Computed values

## HfF4(100), reaction Hf* + 4 F* + HNMe2(g) → Hf vacancy + HfF3(NMe2)(g) + HF(g) at a top Hf atom (originally bonded to 6 F), in-plane supercell area: 1.52 nm2
ωB97M-V//r2SCAN+rVV10 results
remark: r2SCAN+rVV10 missed its lab check on which materials etch
overall reaction energy per atom removed: 4.78 eV

## InF3(01-12), reaction In* + 3 F* + 2 Ga(NMe2)3(g) → In vacancy + InF(NMe2)2(g) + 2 GaF(NMe2)2(g) at a top In atom (originally bonded to 6 F), in-plane supercell area: 1.17 nm2
r2SCAN+rVV10 results
remark: this method missed its lab check on which materials etch
overall reaction energy per atom removed: 4.57 eV

## α-AlF3(01-12) at its fivefold-coordinated site, reaction Al* + 3 F* + 3 CH4(g) → Al vacancy + Al(CH3)3(g) + 3 HF(g) at a top Al atom (originally bonded to 5 F), in-plane supercell area: 1.92 nm2
RPBE//r2SCAN+rVV10 results
remark: r2SCAN+rVV10 missed its lab check on which materials etch
overall reaction energy per atom removed: 8.84 eV

## HfF4(100), reaction Hf* + 4 F* + 2 C2H6(g) → Hf vacancy + HfF2(C2H5)2(g) + 2 HF(g) at a top Hf atom (originally bonded to 6 F), in-plane supercell area: 1.52 nm2
RPBE//r2SCAN+rVV10 results
remark: r2SCAN+rVV10 missed its lab check on which materials etch
overall reaction energy per atom removed: 5.63 eV

## periodic bulk crystal of YF3 (Pnma), etch reaction YF3(s) + HI(g) → YF2I(g) + HF(g)
rev-vdW-DF2//r2SCAN+rVV10 results
remark: only r2SCAN+rVV10 has a lab check's verdict
overall reaction energy per atom removed: 4.24 eV

## sixfold-coordinated site on GaF3(01-12), reaction Ga* + 3 F* + 3 CH4(g) → Ga vacancy + Ga(CH3)3(g) + 3 HF(g) at a top Ga atom (originally bonded to 6 F), in-plane supercell area: 2.01 nm2
ωB97M-V//r2SCAN+rVV10 results
remark: r2SCAN+rVV10 missed its lab check on which materials etch
overall reaction energy per atom removed: 7.20 eV

## LaF3(0001), reaction La* + 3 F* + Zn(C2H5)2(g) → La vacancy + LaF2(C2H5)(g) + ZnF(C2H5)(g) at a top La atom (originally bonded to 9 F), 1.33 nm² cell
r2SCAN+rVV10 results
remark: this method missed its lab check on which materials etch
overall reaction energy per atom removed: 7.77 eV

## bulk SnF4 (I4/mmm), etch reaction SnF4(s) + 2 PMe3(g) → SnF4(PMe3)2(g)
ωB97M-V//r2SCAN+rVV10 results
remark: only r2SCAN+rVV10 has a lab check's verdict
overall reaction energy per atom removed: -0.50 eV

## amorphous Al2O3 with 7.2×10¹⁴ F atoms/cm², reaction Al* + 3 F* + 2 SiBr4(g) → Al vacancy + AlFBr2(g) + 2 SiFBr3(g) at a top Al atom (originally bonded to 2 O and 2 F), in-plane supercell area: 1.11 nm2
RPBE//r2SCAN+rVV10 results
remark: r2SCAN+rVV10 missed its lab check on which materials etch; one patch of a glass that a learned potential made; the surface is metastable, as it has a lower form
overall reaction energy per atom removed: 1.23 eV

## chlorinated (-111) facet of m-HfO2 carrying 9.2 Cl per square nanometre, reaction Hf* + 4 Cl* + 2 NMe3(g) → Hf vacancy + HfCl4(NMe3)2(g) at a top Hf atom (originally bonded to 4 O and 3 Cl), in-plane supercell area: 1.31 nm2
HSE06-D3(BJ)//r2SCAN+rVV10 results
remark: not checked against measurements; includes the strain of a crowded layer; may include a rearrangement of the surface
overall reaction energy per atom removed: 0.09 eV

## periodic bulk crystal of ZnF2 (P42/mnm), etch reaction ZnF2(s) + H(Me2amd)(g) → ZnF(Me2amd)(g) + HF(g) (Me2amd = N,N'-dimethylacetamidinate)
r2SCAN+rVV10 results
overall reaction energy per atom removed: 2.71 eV

## fluorinated wurtzite ZnO(10-10), with 11.9 F per nm², reaction Zn* + 2 F* + SiBr4(g) → Zn vacancy + ZnFBr(g) + SiFBr3(g) at a top Zn atom (originally bonded to 4 F and 1 O), 1.34 nm² cell
rev-vdW-DF2//r2SCAN+rVV10 results
remark: r2SCAN+rVV10 missed its lab check on which materials etch; the surface is metastable, as it has a lower form
overall reaction energy per atom removed: 0.95 eV

## periodic bulk crystal of ZrF4 (C2/c), etch reaction ZrF4(s) + 2 Hdmae(g) → ZrF2(dmae)2(g) + 2 HF(g) (dmae = 2-dimethylaminoethoxide)
RPBE//r2SCAN+rVV10 results
remark: only r2SCAN+rVV10 has a lab check's verdict
overall reaction energy per atom removed: 1.13 eV

## fluorinated m-ZrO2(-111) with 18.0 F/nm², reaction Zr* + 4 F* + 4 C2H6(g) → Zr vacancy + Zr(C2H5)4(g) + 4 HF(g) at a top Zr atom (originally bonded to already come out onto the surface, 6.4 Å from its site, and has 6 F), rebuilt surface structure, A_cell = 1.33 nm²
RPBE//r2SCAN+rVV10 results
remark: r2SCAN+rVV10 missed its lab check on which materials etch; the surface has many rebuilt forms, and lower ones may exist; the surface is metastable, as it has a lower form
overall reaction energy per atom removed: 11.25 eV

## LaCl3(10-10), reaction La* + 3 Cl* + 3 CH4(g) → La vacancy + La(CH3)3(g) + 3 HCl(g) at a top La atom (originally bonded to 8 Cl), in-plane supercell area: 1.96 nm2
RPBE//r2SCAN+rVV10 results
remark: r2SCAN+rVV10 missed its lab check on which materials etch
overall reaction energy per atom removed: 10.26 eV

## periodic bulk crystal of CoCl2 (R-3m), etch reaction CoCl2(s) + TMEDA(g) → CoCl2(TMEDA)(g) (TMEDA = tetramethylethylenediamine)
RPBE//r2SCAN+rVV10 results
remark: only r2SCAN+rVV10 has a lab check's verdict
overall reaction energy per atom removed: -0.65 eV

## fluorinated β-phase Ga2O3(010) with 11.6 F per square nanometre, reaction Ga* + 3 F* + 3 HNMe2(g) → Ga vacancy + Ga(NMe2)3(g) + 3 HF(g) at a top Ga atom (originally bonded to 3 F and 2 O), in-plane supercell area: 1.37 nm2
ωB97M-V//r2SCAN+rVV10 results
remark: r2SCAN+rVV10 missed its lab check on which materials etch; the surface is metastable, as it has a lower form
overall reaction energy per atom removed: 6.32 eV

## bulk CuCl2 (C2/m), etch reaction CuCl2(s) + 2 C2H6(g) → Cu(C2H5)2(g) + 2 HCl(g)
HSE06-D3(BJ)//r2SCAN+rVV10 results
remark: only r2SCAN+rVV10 has a lab check's verdict
overall reaction energy per atom removed: 5.18 eV

## bare bixbyite In2O3(111), reaction In* + 3 HCl(g) + 2 NMe3(g) → In vacancy holding 3 H + InCl3(NMe3)2(g) at a top In atom (originally bonded to 5 O), 1.78 nm² cell
ωB97M-V//r2SCAN+rVV10 results
remark: not checked against measurements
overall reaction energy per atom removed: -4.05 eV

## periodic bulk crystal of MgCl2 (R-3m), etch reaction MgCl2(s) + CH3OH(g) → MgCl(OCH3)(g) + HCl(g)
r2SCAN+rVV10 results
overall reaction energy per atom removed: 3.56 eV

## amorphous form of AlOF, reaction Al* + 3 F* + C2H6(g) → Al vacancy + AlF2(C2H5)(g) + HF(g) at a top Al atom (originally bonded to 4 F and 2 O), rebuilt surface structure, A_cell = 1.39 nm²
ωB97M-V//r2SCAN+rVV10 results
remark: r2SCAN+rVV10 missed its lab check on which materials etch; one site of one small amorphous model
overall reaction energy per atom removed: 7.19 eV